DFT results

Compound & Symmetry & System & Method & Enthalpy of formation [eV/atom] & experiment \\
\hline
MoOsSi & Pnma & no spin & DFT-r2SCAN & -0.27 & - \\
CaC2 & R-3m & - & DFT-r2SCAN & -0.09 & CaC2 (C11, I4/mmm): formation enthalpy = -59.8 kJ/mol (298 K) \\
α-VO(SO$_{4}$) & - & - & DFT-r2SCAN & -1.91 & VO(SO4) (phase not stated): formation enthalpy = -312.5 kcal/mol (298 K) \\
Cs$_{2}$NaMnO$_{4}$ & P2$_{1}$/m & - & r2SCAN+U & -1.82 & - \\